Simulation summary

We ran DFT-LDA on a 180°-twisted SnSe2 bilayer shifted halfway from AbC AcB to AbC BaC stacking (sites lettered from the bottom, anions in capitals, in an applied vertical field D/ε0, positive upward, atoms held fixed) (remark: not checked against measurements) and found that its stacking energy with respect to AbC AcB at 2 V/nm is 32.34 meV per unit cell.